Simulation summary

Task: estimate the r2SCAN on HSE06 geometries result for La on Hf's site in HfO2 (space group Pca21) (charge +2, spin 3/2, about C1 symmetry, nucleus: O with 2 Hf at 2.01 to 2.12 Å, 1 O at 2.29 Å and 1 La at 2.48 Å, 2.29 Å from the atom with the most spin) (remark: a lower, rearranged state exists; the ground state is unsure; the defect's images may have set the spin's place; the electron may be partly the host's own; in a test radical the isotropic part was over 25% off the all-electron value).
Answer: isotropic ¹⁷O hyperfine constant A_iso -20.0 MHz and uniaxial hyperfine constant b of the oxygen-17 nucleus (A∥ = a + 2b) -19.1 MHz

Q: What does rev-vdW-DF2 give for CH₃CH₂CH₂(a) → CH₃CHCH₂(a) + H(a) on CoSi₂(110)-Co/Si?
A: The C–H distance in the transition state, breaking bond is 1.56 Å, the rigid-slab imaginary frequency at the first-order saddle point, given as a positive number is 724 cm^-1, the total net Bader charge of the adsorbed species in the TS geometry is -0.31 e and the zero-point energy contribution to the forward activation barrier is -0.13 eV.

Task: estimate the DD-PBE0 on r2SCAN geometries result for Co_i in amorphous La₂O₃ (q = +3, E_F = E_g/2 above the VBM, average of the lowest-energy sites of all cells) (remark: not checked against measurements; a learned potential made the glass; charge or spin leaves the guest in some cells; the glass settled further in some cells).
Answer: solution energy relative to a free Co atom -2.65 eV

Task: estimate the RPBE//r2SCAN+rVV10 result for the reaction Zn(C2H5)2(g) → ZnC2H5* + C2H5* (dissociative adsorption; ZnC2H5 goes to the P atom and C2H5 to the Ga atom) at two bonded surface atoms (bare Ga and bare P) on GaP(110) (clean surface) (1.25 nm² surface cell) (remark: not checked against measurements).
Answer: initial-state adsorption energy ΔE_ads (negative if energetically favourable) 0.30 eV and energy of reaction from isolated reactants to product -0.52 eV

Q: What does r2SCAN meta-GGA give for an O atom (bonded to 4 Zn; 3.18 Å from the defect) at interstitial H (charge -1; as H on metal; nearest metals Zn at 1.8 Å, Zn at 1.8 Å, Zn at 2.6 Å, Zn at 2.8 Å and Zn at 2.8 Å) in amorphous Ga-Zn mixed oxide with a molar Ga-to-Zn ratio of 1:5 (remark: such values missed their lab check; a learned potential made the glass; usually not the lowest form at this charge)?
A: The ¹⁷O C_Q is 2.20 MHz and the asymmetry parameter of the nuclear quadrupole interaction is 0.70.

Task: estimate the rev-vdW-DF2 result for the reaction Ru(CH2CHCH2)2(cod)* → Ru(CH2CHCH2)(CH2CCH2)(cod)* + H* on Ru(0001) precovered with 10.1 H per nm² (1.59 nm² cell, cod: 1,5-cyclooctadiene) (remark: this method missed its lab check on clean surfaces' barriers; the search may have missed a lower arrangement of the layer; it binds differently on the clean surface).
Answer: transition-state destabilization relative to the clean surface, both energies referenced to the gas (positive = less stable) 0.71 eV

Task: estimate the DD-PBE0 on HSE06 geometries result for titanium on the hafnium site in hafnium silicate (space group I4₁/amd) (charge +1, spin 1/2, about C1 symmetry, nucleus: O with 1 Si at 1.61 Å, 1 Hf at 2.21 Å and 1 Ti at 2.23 Å, 2.5 Å from the atom with the most spin).
Answer: isotropic ¹⁷O hyperfine constant A_iso -5.73 MHz, uniaxial hyperfine constant b of the oxygen-17 nucleus (A∥ = a + 2b) -9.00 MHz, nuclear quadrupole coupling constant of ¹⁷O 4.45 MHz and Voronoi atomic spin population ρ 0.050 electrons

Task: estimate the rev-vdW-DF2 result for NH₃(ads) → NH₂(ads) + H(ads) on Mo(321) at a (CH₃)₃CN precoverage of 3.0 nm⁻² (1.67 nm² surface supercell) (remark: this method missed its lab check on clean surfaces' barriers; the layer has a lower arrangement that the search missed; counts from the reactant's rearranged layer; the top may be too high, as its layer is in a higher form than the reactant's; the search may have missed a lower arrangement of the layer; any barrier to entering the layer is left out).
Answer: transition-state energy referenced to the vapour-phase reactant -0.28 eV

Q: What does r2SCAN with semicore states give for a Zn atom (bonded to 4 O at 1.94 to 2.18 Å) in amorphous In-Zn oxide (In:Zn = 2:1) (defect-free, quenched sample 6) (remark: such values missed their lab check; a learned potential made the glass)?
A: The ⁶⁷Zn quadrupolar coupling constant C_Q is 29.3 MHz.

Task: estimate the rev-vdW-DF2 result for atomic iodine adsorbed as a layer on Al/Ru-terminated RuAl(110) (1.01 nm² surface supercell) (remark: not checked against measurements).
Answer: mean formation energy per adsorbate at 1.0 per nm², against I2(g) -2.14 eV, mean formation energy per adsorbate at 2.0 per nm², against I2(g) -2.22 eV, mean formation energy per adsorbate at 3.0 per nm², against I2(g) -2.19 eV, mean formation energy per adsorbate at 3.9 per nm², against I2(g) -2.19 eV, mean formation energy per adsorbate at 4.9 per nm², against I2(g) -2.07 eV and mean formation energy per adsorbate at 5.9 per nm², against I2(g) -1.97 eV

Q: What does r2SCAN meta-GGA give for a Zn atom (bonded to 4 O; to 5 O without the defect; 2.39 Å from the defect) at an O vacancy holding one H (charge +1; as H on metal; the missing O was bonded to 2 Ga and 2 Zn; nearest metals Ga at 1.8 Å, Ga at 2.1 Å, Zn at 2.4 Å, Zn at 2.4 Å and Zn at 3.5 Å) in amorphous Ga-Zn oxide (Ga:Zn = 1:1) (remark: such values missed their lab check; a learned potential made the glass; the sign means little, as η is near 1)?
A: The ⁶⁷Zn quadrupolar coupling constant C_Q is 14.3 MHz and the asymmetry parameter of the nuclear quadrupole interaction is 0.91.

Task: estimate the PBE0-D3(BJ)/SMD//B3LYP-D4 result for F⁻ attack on a Si(OSiH₃)₂F-OSiH₃ cluster representing SiO₂ with Si–O bond rupture in aqueous medium (1 M etchant, 3 more waters treated explicitly, associative channel) (remark: this method missed its lab check).
Answer: ΔG(INT) vs. separated reactants (adduct, 25 °C) 12.7 kJ mol⁻¹

Q: What does HSE06 hybrid DFT give for interstitial H near the interfaces of the HfO₂/SiO₂/Si(001) structure (2.8 Å into amorphous SiO₂ from interface 3 (second SiO₂/HfO₂ interface), bonded to 1 O at charge +1 and to 1 Hf at charge -1) (remark: one site in one model; this method missed its lab check)?
A: The (+1/-1) charge transition level above the Si VBM is 0.72 eV, the trap depth below the Si conduction band, +1/-1 transition is 0.41 eV, the E_t − E_v (+1/-1), a-HfO₂ is 3.93 eV, the E_CBM(a-HfO₂) − ε(+1/-1) is 1.62 eV, the E_t − E_v (+1/-1), a-SiO₂ is 4.53 eV and the E_CBM(a-SiO₂) − ε(+1/-1) is 2.94 eV.

Q: What does rev-vdW-DF2 give for the reaction iPr-amd* → CH3CH(CH3)NC(CH3)NC(CH3)CH3* + H* on Al-terminated Ni2Al3(10-11) (iPr-amd: N,N'-diisopropylacetamidinate)?
A: The C–H distance in the transition state, breaking bond is 1.65 Å, the rigid-slab imaginary frequency at the first-order saddle point, given as a positive number is 568 cm^-1, the total net Bader charge of the adsorbed species in the TS geometry is -2.50 e and the zero-point energy contribution to the forward activation barrier is -0.23 eV.

Task: estimate the r2SCAN+rVV10 result for α-In₂Se₃-type monolayer AlInS₃ (S-Al-S-In-S, bottom to top) (geometry optimized from a polar guess, CN 4 metal at the bottom and CN 6 metal at the top) (remark: not checked against measurements; another form is lower than the polar one).
Answer: E_VBM(Γ) − E_vac (top side) -7.203 eV and conduction band minimum at M relative to the top vacuum level -5.178 eV

Task: estimate the ωB97X-D3(BJ) result for gaseous Co(CO)2(NO)(SMe2)⁻ (doublet, in loosely held pieces, anion of: dicarbonyl(dimethyl sulfide)(nitrosyl)cobalt).
Answer: Hirshfeld atomic charge of Co -0.12 e and Hirshfeld spin population on the Co atom -0.77

Q: What does HSE06 hybrid DFT give for a calcium–germanium defect pair (Ca_Y–Ge_Y) in cubic yttria (charge +2, spin 1, on the Y site with 6 O at a mean 2.28 Å and the Y site with 6 O at a mean 2.28 Å, about C1 symmetry, nucleus: Ca with 6 O at 2.30 to 2.68 Å, part of the defect, 2.38 Å from the atom with the most spin)?
A: The ⁴³Ca quadrupolar coupling constant C_Q is -4.50 MHz, the nuclear quadrupole coupling asymmetry η is 0.54, the Voronoi atomic spin population ρ is -0.004 electrons, the net s-electron spin within the atom's projector augmented-wave sphere is -0.001 electrons and the d-orbital spin population in the atom's PAW sphere is -0.002 electrons.

Q: What does RPBE//rev-vdW-DF2 give for the reaction Rh(CH2CHCH2)(CO)2* → Rh(CH2CCH2)(CO)2* + H* on Si-terminated MnP-type RhSi(011) (axes b < a < c) precovered with 3.8 N(CH3)2 per nm² (1.58 nm² surface supercell) (remark: the barrier may be too low, as DFT didn't follow the whole path)?
A: The transition-state energy referenced to the vapour-phase reactant is 2.55 eV and the transition-state destabilization relative to the clean surface, both energies referenced to the gas (positive = less stable) is 1.87 eV.

Q: What does r2SCAN+rVV10 give for strontium on the germanium site in cristobalite-like germanium diselenide (space group I4̄2d)?
A: The QTAIM charge of the Sr atom with the defect in the +2 charge state is 1.51 e, the QTAIM charge of the Sr atom with the defect in the +1 charge state is 1.51 e, the QTAIM charge of the Sr atom with the defect in the 0 charge state is 1.50 e and the QTAIM charge of the Sr atom with the defect in the -2 charge state is 1.48 e.

Task: estimate the GGA-PBEsol result for the band of the antisymmetric N-H stretch of weakly hydrogen-bonded NH2 bonded to Si (2 modes per cell) at the reacting site after the step N-H* + HfCl4 → N-HfCl3* + HCl on α-cristobalite SiO₂(101) surface with 4.9 NH₂/nm² (1.6 nm² supercell) (remark: such values missed their lab check in r2SCAN+rVV10; one of several forms of this termination; the product may have lower forms).
Answer: ω_harm (intensity-weighted mean) 3498 cm^-1

Q: What does optB86b-vdW on r2SCAN geometries give for Sb migration by the vacancy mechanism in TiN (space group Fm-3m) (on N's site, paired with a vacancy of N) (remark: not checked against measurements; activation energies built on it missed their lab check)?
A: The migration barrier in all three dimensions is 3.06 eV and the peak energy of the highest impurity–vacancy exchange step, measured from the most strongly bound impurity–vacancy pair is 2.14 eV.

Task: estimate the HSE06 hybrid DFT result for an added O atom (bonded to 2 Al at 1.78 to 1.84 Å and 1 In at 2.12 Å; 0.3 Å into the amorphous Al2O3 from the interface) at interstitial O (charge -2; 0.3 Å into the amorphous Al2O3 from the interface) in a stack of a-Al₂O₃-coated a-InGaZn₄O₇ (remark: one small model of the interface; includes a wider rearrangement of the stack; atoms move off their sites).
Answer: ground-state intrinsic atomic orbital (IAO) charge on the oxygen atom -0.89 e

Q: What does r2SCAN+rVV10 give for a free-standing (100) slab of tetragonal (P42/nmc) ZrO₂ with 8 cation layers (orientation given for a 3.6 × 3.6 × 5.2 Å bulk cell, each surface with 3 NH in place of 3 O per 37 Å²) (remark: not checked against measurements; it may have no barrier to the lower form; only metastable)?
A: The relative energy (vs. this slab's lowest-energy structure found) is 23 meV per cation.

Task: estimate the RPBE//rev-vdW-DF2 result for the reaction HfI* → Hf* + I* on Hf/N-terminated HfN(100) (remark: this method puts whole depositions too far uphill).
Answer: reaction energy relative to isolated adsorbed species, without coadsorbate interactions 0.43 eV

Q: What does CCSD(T)//ωB97X-D3(BJ) give for the gas-phase reaction BCl₃ + (CH₃)₃CNH₂ → BCl₂NHC(CH₃)₃ + HCl?
A: The reaction enthalpy ΔH_r (298 K) is -58.1 kJ mol⁻¹.

Task: estimate the HSE06 ΔSCF on r2SCAN+rVV10 geometries result for a C atom (in a molecule with no bond to the surface; bonded to 3 H and Si; C-Si 1.86 Å; one of 3 alike) of intact adsorbed SiMe4 on clean a-InGaZnO₄ slab (adsorption density 0.86 nm⁻²) (remark: not checked against measurements; one small patch, and a learned potential made the glass).
Answer: core-level C 1s binding-energy shift (relative to C bonded to 3 H and Si in gaseous SiMe4) 0.45 eV

Q: What does optB88-vdW//rev-vdW-DF2 give for H2 adsorbed on Al-terminated γ-TiAl(110) precovered with 17.5 Al per nm² (1.37 nm² surface supercell) (remark: the same calculation in rev-vdW-DF2 missed its lab check on clean surfaces; an adsorbed state may be short-lived)?
A: The adsorption energy (negative values indicate binding) is -0.05 eV and the weakening of adsorption relative to the clean surface (positive if weaker) is 0.01 eV.

Q: What does PBE0-D3(BJ)//ωB97X-D3(BJ) give for the gas-phase ion-pair formation e⁻ + Sn(OH)(iPr-amd) → Sn(OH)⁻ + iPr-amd⁺ (rearranged) + e⁻ (iPr-amd: N,N'-diisopropylacetamidinato) (remark: not checked against measurements)?
A: The thermochemical threshold at 0 K is 8.19 eV.

Task: estimate the r2SCAN+rVV10 result for a Ge monomer on Ag(100) (remark: this method missed its lab check on barriers).
Answer: lowest-barrier direction's hop activation energy 0.770 eV and E_exch, barrier for swapping with a top-layer atom 0.571 eV

Q: What does r2SCAN meta-GGA give for an O atom (bonded to 4 In; 3.78 Å from the defect) at interstitial H (charge +1; as a hydroxyl; nearest metals Ga at 2.3 Å, In at 2.7 Å, In at 2.7 Å, In at 2.9 Å and In at 2.9 Å) in amorphous In-Ga-Zn oxide (In:Ga:Zn = 3:1:2) (remark: such values missed their lab check; a learned potential made the glass; includes a lasting rearrangement of the glass)?
A: The ¹⁷O C_Q is 2.65 MHz and the asymmetry parameter of the nuclear quadrupole interaction is 0.82.

Task: estimate the HSE06 hybrid DFT result for the S-for-N substitution at a threefold N bonded to three Ga, close to the interface between SiO₂ and the polar faces of Al₀.₂₅Ga₀.₇₅N (depth 1.1 Å in the Al₀.₂₅Ga₀.₇₅N, N-polar (0001̄) face against SiO₂, interface 2) (remark: one site in one model; a metastable level; the defect moves or rebonds away from this site; this method missed its lab check).
Answer: (+2/+1) charge transition level above the VBM of Al₀.₂₅Ga₀.₇₅N 1.64 eV

Q: What does r2SCAN meta-GGA give for the Si vacancy near the interface of a SiO₂ layer on 4H-SiC(112̄0) (at a depth of 5.3 Å in the 4H-SiC from interface 1, site bound to 4 C) (remark: one site in one model; the same calculation in HSE06 missed its lab check)?
A: The effective correlation energy U for defect charge q = -2 is 0.39 eV and the effective correlation energy U for defect charge q = -3 is 0.52 eV.